{"compound": "the second intermediate in the aqueous cleavage of the Zr-N bond of Zr(OH)3-NHZr(OH)3 (a cluster model of the oxidised surface of a nitride of Zr) by H2O2 (keeping its O-O bond)", "system": "3 further explicit waters, etchant at 1 mol/L, a path on which the metal first binds the new group; at this point: with the bond whole and a new group other than water on the metal", "method": "B3LYP-D4/C-PCM", "distance between the central Zr and the leaving N [angstrom]": 2.344}
{"compound": "the gas-phase reaction Zr(N(CH3)2)4 + cyclo[NHSiH2NHSiH2] → Zr(NHSiH2NHSiH2N(CH3)2)(N(CH3)2)3", "system": "second reactant: a molecular model of a silazane ring of two Si; surface modeled: silicon nitride", "method": "ωB97X-D3(BJ)", "remark": "the new group bends back onto the metal, which a surface may not allow", "r(Zr···N) in the product (cleaved bond) [angstrom]": 2.58, "Mayer bond order (MBO) of the cleaved Zr–N bond in the product": 0.19, "length of the newly formed Zr–N bond in the product [angstrom]": 2.12, "Mayer's bond order for the new zirconium-nitrogen bond in the reaction product": 0.87, "length of the newly formed Si–N bond in the product [angstrom]": 1.77, "Mayer's bond order for the new silicon-nitrogen bond in the reaction product": 0.89}
{"compound": "gaseous Zr(NMe2)3", "system": "name: tris(dimethylamido)zirconium", "method": "ωB97X-D3(BJ)", "centre-to-ligand Zr–N distance [angstrom]": 2.039, "angle N-Zr-N [deg]": 119}
{"compound": "gaseous Zr(NMe2)4", "system": "name: tetrakis(dimethylamido)zirconium (TDMAZ)", "method": "ωB97X-D3(BJ)", "centre-to-ligand Zr–N distance [angstrom]": 2.048, "smallest angle subtended at zirconium by two bonded nitrogen atoms [deg]": 109, "largest ∠N–Zr–N [deg]": 111}
{"compound": "first intermediate in the aqueous cleavage of the Zr-N bond of Zr(OH)3-NHZr(OH)3 (a cluster model of the oxidised surface of a nitride of Zr) by H2O2 (keeping its O-O bond)", "system": "3 further explicit waters, etchant at 1 mol/L, a path on which the metal first binds the new group; at this point: with the bond whole and a new group other than water on the metal", "method": "B3LYP-D4/C-PCM", "distance between the central Zr and the leaving N [angstrom]": 2.346}
{"compound": "reactant complex of the gas-phase reaction Zr(N(CH3)2)4 + Si(NH2)4 → Zr(NHSi(NH2)3)(N(CH3)2)3 + HN(CH3)2", "system": "singlet; second reactant: a molecular model of an amino group; surface modeled: silicon nitride", "method": "ωB97X-D3(BJ)", "distance between the Zr and N atoms whose bond is broken in the reaction [angstrom]": 2.34, "Mayer bond order of the Zr–N bond broken in the reaction": 0.40, "distance between the H and N atoms whose bond is broken in the reaction [angstrom]": 1.01, "Mayer bond order of the H–N bond broken in the reaction": 0.92, "Zr–N separation for the bond created by the reaction [angstrom]": 2.43, "zirconium-nitrogen bond order from Mayer analysis for the bond that the reaction forms": 0.38}
{"compound": "gaseous Zr(NMe2)3(SH)", "method": "PBE0-D3(BJ)", "central-atom-to-ligand Zr-N distance [angstrom]": 2.028, "central-atom-to-ligand Zr-S distance [angstrom]": 2.513, "IAO net atomic charge on the central zirconium atom [e]": 1.29, "q_Bader(Zr), central atom [e]": 2.32}